triclinic ordered GeAl1.5Ga0.5O4 (space group P1, #1)
functional: PBEsol
incompressibility: 50 GPa

tetragonal VGeAs (space group I4mm, #107)
functional: PET-OMat-S (machine-learned potential)
incompressibility: 121 GPa

trigonal Zr2S (space group P-3m1, #164)
functional: PBEsol
incompressibility: 127 GPa

Ca2In4Si3Ge (space group Cm)
functional: PET-MAD-S 1.6 (machine-learned potential)
incompressibility: 53 GPa

orthorhombic SrZnGa (space group Imm2, #44)
functional: PET-OMat-S (machine-learned potential)
incompressibility: 35 GPa

hexagonal YCuP (space group P-6m2, #187)
functional: PBEsol
incompressibility: 121 GPa

trigonal InAl5P3Sb3 (space group P3m1, #156)
functional: PBEsol
incompressibility: 61 GPa

tetragonal NaZn2AlS4 (space group I-42m, #121)
functional: vdW-DF3-opt2
incompressibility: 61 GPa

BaAl2S4 (space group I422)
functional: PBEsol+SOC
incompressibility: 36 GPa

monoclinic K2TlInBr4 (space group P2/m, #10)
functional: PBEsol
incompressibility: 18 GPa

tetragonal Pb5C4Ge (space group I-4, #82)
functional: PBEsol
incompressibility: 78 GPa

hexagonal AgZr6Sn (space group P-6m2, #187)
functional: PBEsol
incompressibility: 109 GPa

Ba2ZrTiN4 (space group I-4)
functional: optB88-vdW
incompressibility: 90 GPa

BeCdSn2P4 (space group I-4)
functional: PET-OMAD-S (machine-learned potential)
incompressibility: 69 GPa

orthorhombic ordered Hf0.5Ti0.5Ta3Si2 (space group Amm2, #38)
functional: PET-OMat-S (machine-learned potential)
incompressibility: 190 GPa

YScCd (space group I4mm)
functional: HSEsol
incompressibility: 61 GPa

monoclinic Ba2Nb2O7 (space group C2/m, #12)
functional: PET-OMAD-S (machine-learned potential)
incompressibility: 51 GPa

In2Al3As3P2 (space group R3m)
functional: PET-OMat-S (machine-learned potential)
incompressibility: 64 GPa

orthorhombic Rh5Zn (space group Cmmm, #65)
functional: PBEsol
incompressibility: 255 GPa

BaMg2S3 (space group P-3m1)
functional: PBEsol
incompressibility: 63 GPa

In4BiSb3S4 (space group P1)
functional: rVV10
incompressibility: 19 GPa

rhombohedral Ti2PtNiGe2 (space group R3m, #160)
functional: SevenNet-l3i5 (machine-learned potential)
incompressibility: 153 GPa

hexagonal Ti2ZnAl3 (space group P6_3/mmc, #194)
functional: PET-OMAD-S (machine-learned potential)
incompressibility: 112 GPa

tetragonal TiCoAl2 (space group P4/mmm, #123)
functional: EAM (force field)
incompressibility: 110 GPa

rhombohedral Ba3In4O9 (space group R32, #155)
functional: PBEsol
incompressibility: 116 GPa

Rb2TlNO4 (space group Imm2)
functional: PBEsol
incompressibility: 31 GPa

trigonal HfTaGaC (space group P-3m1, #164)
functional: PET-OMAD-S (machine-learned potential)
incompressibility: 157 GPa

monoclinic PBiO5 (space group C2/c, #15)
functional: PET-OMat-S (machine-learned potential)
incompressibility: 58 GPa

Fr2CuAgTiTe4 (space group C222)
functional: PET-MAD-S 1.6+D3(BJ) (machine-learned potential)
incompressibility: 24 GPa

cubic YZrAl4 (space group F-43m, #216)
functional: PET-OMat-S (machine-learned potential)
incompressibility: 93 GPa

monoclinic ordered Zn0.5Hg0.5S0.5Se0.5 (space group Cc, #9)
functional: PBEsol
incompressibility: 63 GPa

orthorhombic CsZnAgSe2 (space group Cmme, #67)
functional: PBEsol
incompressibility: 21 GPa